First-principles data

(11-20)-oriented δ-NW surface, 8.5 Å film by rev-vdW-DF2 -> density of states within about 0.2 eV of the Fermi level 0.533 states/eV per atom
(001)-oriented Pt2Mo-type Ni2V surface, 3.8 Å film by DFT-PBE (remark: doubtful: it includes the strain energy of another functional's geometry) -> surface energy 2.7 J/m²
Ag3Zn (Pm-3m) by DFT-PBEsol -> volume 16 Å³ per atom
(11-20)-oriented AlMgO4Sc surface (R3m), 4.9 Å film by DFT-PBE -> electron affinity 2.1 eV